DFT results

Within PBEsol ΔSCF on HSE06 geometries, an Al atom (bonded to 4 O at 1.73 to 1.85 Å; 2.1 Å from the defect's centre; 5.1 Å into the amorphous Al2O3 from the interface) at an O vacancy (charge +2; 5.2 Å into the amorphous Al2O3 from the interface) in a stack of a-Al2O3 on a-In3GaZn2O8 (remark: atoms' shifts narrowly missed their lab check; one small model of the interface; includes a wider rearrangement of the stack; the frozen core made Al's shifts 12% off in test molecules; not converged with the cell's size) is found to have a core-level Al 2p binding-energy shift (relative to the mean line inside the amorphous Al2O3 without the defect) of 0.60 eV and an initial-state part of the Al 2p shift (relative to the mean line inside the amorphous Al2O3 without the defect) of 0.50 eV.
Within PBEsol ΔSCF on r2SCAN geometries, In_{Ga}-Al_{Ga} in beta-Ga2O3 (charge 0, on the Ga site with 6 O at 1.94 to 2.07 Å, atom: Al with 6 O at 1.86 to 2.00 Å, part of the defect) (remark: such values missed their lab check, which had only other elements) is found to have a core-level Al 2p binding-energy shift (relative to Al on Ga's site at charge 0) of -0.05 eV.
Within PBEsol ΔSCF on HSE06 geometries, an Al atom (bonded to 1 O at 1.81 Å and 3 N at 1.89 to 1.91 Å; bonded to the added O; 1.7 Å into the Al0.25Ga0.75N from the interface at the N face (000-1) of Al0.25Ga0.75N) at an N dangling bond (backed by two Ga and one Al) with O in place of the N (charge 0; 1.2 Å into the Al0.25Ga0.75N from the interface at the N face (000-1) of Al0.25Ga0.75N) in a stack of Al2O3 on (0001) Al0.25Ga0.75N (remark: atoms' shifts narrowly missed their lab check; one small model of the interface; the glass has partly ordered; the frozen core made Al's shifts 12% off in test molecules) is found to have a core-level Al 2p binding-energy shift (relative to the mean line inside the Al0.25Ga0.75N without the defect) of 0.39 eV, an initial-state part of the Al 2p shift (relative to the mean line inside the Al0.25Ga0.75N without the defect) of 0.24 eV and a final-state (screening) part of the Al 2p shift (relative to the mean line inside the Al0.25Ga0.75N without the defect) of 0.15 eV.
Within r2SCAN ΔSCF on HSE06 geometries, an Al atom (bonded to 3 O at 1.76 to 1.80 Å and 1 Al at 2.72 Å; 1.6 Å from the defect's centre; 3.1 Å into the amorphous Al2O3 from the interface) at an O vacancy (charge 0; 3.1 Å into the amorphous Al2O3 from the interface) in a stack of a-HfO2 on a-Al2O3 (remark: atoms' shifts narrowly missed their lab check; one small model of the interface; the frozen core made Al's shifts 12% off in test molecules) is found to have a core-level Al 2p binding-energy shift (relative to the mean line inside the amorphous Al2O3 without the defect) of -0.62 eV.
Within r2SCAN ΔSCF on HSE06 geometries, an Al atom (bonded to 4 O at 1.71 to 1.86 Å; 2.8 Å from the defect's centre; 0.7 Å into the amorphous Al2O3 from the interface) at an O vacancy (charge +2; 0.5 Å into the amorphous Al2O3 from the interface) in a stack of a-Al2O3 on a-SiO2 (remark: atoms' shifts narrowly missed their lab check; one small model of the interface; includes a wider rearrangement of the stack; the frozen core made Al's shifts 12% off in test molecules) is found to have a core-level Al 2p binding-energy shift (relative to the same atom without the defect) of 1.27 eV.
Within r2SCAN ΔSCF on HSE06 geometries, an Al atom (bonded to 4 O at 1.70 to 1.80 Å; 2.7 Å from the defect's centre; 1.4 Å into the amorphous InGaZn4O7 from the interface) at an O vacancy with added N (charge +2; spin moment 1 μB; 0.6 Å into the amorphous InGaZn4O7 from the interface) in a stack of a-Al2O3 on a-InGaZn4O7 (remark: atoms' shifts narrowly missed their lab check; one small model of the interface; the mean of any spin-split line; includes a wider rearrangement of the stack; the frozen core made Al's shifts 12% off in test molecules) is found to have a core-level Al 2p binding-energy shift (relative to the same atom without the defect) of 0.44 eV.
Within PBEsol ΔSCF on r2SCAN geometries, Ga_{Al}-Cl_{O} in α-Al2O3 (R-3c) (charge -1, atom: Al with 5 O at 1.80 to 2.01 Å and 1 Cl at 2.16 Å, 2.2 Å from the defect) (remark: such values missed their lab check, which had only other elements) is found to have a core-level Al 2p binding-energy shift (relative to the perfect crystal) of -0.62 eV.
An Al atom (bonded to 3 O at 1.72 to 1.87 Å and 1 N at 1.82 Å; bonded to the added N; 2.0 Å into the amorphous Al2O3 from the interface) at an O vacancy with added N (charge -1; 1.8 Å into the amorphous Al2O3 from the interface) in a stack of a-Al2O3 on a-InGaZnO4 was studied in HSE06 ΔSCF (remark: atoms' shifts narrowly missed their lab check; one small model of the interface; the frozen core made Al's shifts 12% off in test molecules), where its core-level Al 2p binding-energy shift (relative to the mean line inside the amorphous Al2O3 without the defect) equals -1.22 eV.